MoO$_2$Cl$_2$ adsorbed on clean tetragonal W$_2$N(001) (β-Mo$_2$N type), coverage 0.68 per nm², intact / r2SCAN+rVV10 (remark: the surface is metastable, as it has a lower form) / shortest Mo_ads–W_surf bond distance: 2.86 Å / shortest Cl_ads–W_surf bond distance: 2.45 Å / shortest O_ads–W_surf bond distance: 1.94 Å / largest-magnitude change in Mo-Cl bond length on adsorption (signed): 0.269 Å / largest-magnitude change in Mo-O bond length on adsorption (signed): 0.196 Å